[HSE06] PtHfSr(100) slab (#129), 4.7 Å film: work function = 2.32 eV
[PBEsol] Zn4Pd5Pt4(110) slab (#87), 6.8 Å film: work function = 5.05 eV
[SOGGA] AlCuPt2(100) slab (#139), 4.0 Å film: work function = 5.08 eV
[PBEsol] Ti2VGe6 (C222), (001) surface, 13.4 Å film: work function = 3.97 eV
[rev-vdW-DF2] RuB, (11-20) thin film, about 7 Å thick: work function = 4.71 eV
[LDA] NiRb2S2, (010) thin film, about 11 Å thick (on the ordered crystal's own axes): work function = 3.52 eV
[PBEsol] AlB2PAs2(100) slab (#44), 5.3 Å film (remark: doubtful): work function = 5.30 eV
[N12] ZnCu2IrSc4(10-10) slab (#166), 4.0 Å film: work function = 2.86 eV
[PBEsol] ordered Zr0.5Ti0.5SeTe, substitutional bromine on the tellurium site (site 4 of 4) in a sheet, 1 in 12: work function = 4.94 eV
[LDA] SnHfSSe3 (#6), 2D form, 1 layer (remark: doubtful): work function = 6.20 eV
[rev-vdW-DF2] GaCuY2, (110) thin film, about 7 Å thick, with Au for the outermost Ga: work function = 3.60 eV
[PBEsol+SOC] Ba, (0001) thin film, about 14 Å thick: work function = 2.40 eV